Computed values

nickel(IV) oxide (NiO2) (#227), temperature: 300 | r2SCAN+U | r2SCAN+U Boltzmann-transport lattice thermal conductivity κl along the highest-κ direction at 300 K: 96.11 W/m-K | average lattice thermal conductivity of the isotopically pure crystal at 300 K (BTE, r2SCAN+U): 106.78 W/m-K | four-phonon contribution to the total scattering rate of heat-carrying phonons at 300 K (BTE, r2SCAN+U): 2.0 % | MFP above which phonons contribute half of κL at 300 K from the Boltzmann transport equation with r²SCAN+U: 199.1 nm | r2SCAN+U phonon thermal conductivity in the a direction at 300 K from Boltzmann transport theory: 96.11 W/m-K | r2SCAN+U phonon thermal conductivity in the b direction at 300 K from the Boltzmann transport equation: 96.11 W/m-K
TiBeB (P63/mmc), spin-orbit: if heavy | phonons alone in r2SCAN, at 300 K | resistivity due to electron-phonon scattering at 300 K: 14.04 μΩ·cm | conduction-electron mean free path at 300 K calculated with r2SCAN plus any correction for spin-orbit interaction: 6.7 nm
LiNbTe2 (#194) | DFT-r2SCAN | crystal density: 6.42 g/cm3 | energy above the convex hull of competing phases: 23 meV atom⁻¹ | cohesion energy: 3.91 eV per atom
NaCuAl2Te4 (#82) | DFT-r2SCAN | total magnetic moment per atom: 0.00 μB per atom